At the LDA level, a neutral Al vacancy (site 2 of 5) in Mo2CoAl9 (P1) (36-atom cell) shows an electronic DOS in a window of about ±0.4 eV centered on the Fermi energy of 0.535 states/eV per atom.

At the LDA level, the (010) Ca₃Ag₂Ge₄ surface (C2/m) (film thickness 4.4 Å) shows an E_vac − EF of 3.7 eV.